DFT results

LiSr$_2$Mn$_3$O$_6$ (Fmmm)
functional: PBE+U
lattice constant a: 8.219 Å
lattice constant b: 11.18 Å
lattice constant c: 14.05 Å